* interstitial O atom in the vicinity of the a-HfO$_2$/a-Al$_2$O$_3$ interface, d = 1.7 Å from interface 1 into a-Al$_2$O$_3$, first shell: 2 Al / 1 Hf (charge +2), 3 Al (charge -2): r2SCAN meta-GGA (remark: one site in one model; shallow levels aren't counted; includes a wider rearrangement of the stack; the defect moves or rebonds away from this site; its depth differs with its charge) most stable defect charge state with the Fermi energy at the amorphous HfO$_2$ valence-band edge 2 e, stable charge state at the CBM of amorphous HfO$_2$ -2 e